First-principles data

## Sc2Hf2Zr (R-3m), neutral Zr-on-Sc antisite, 35-atom cell
HSE06 results
electronic DOS in a window of about ±0.4 eV centered on the Fermi energy: 1.096 states/eV per atom